KSbN2O8 [R-3] was studied in PBE (remark: without LO-TO splitting), where its top zone-centre optical mode equals 1331 cm⁻¹.

Within LDA, Hg4SSe2Te [Amm2] (remark: without LO-TO splitting) is found to have a top zone-centre optical mode of 245 cm⁻¹.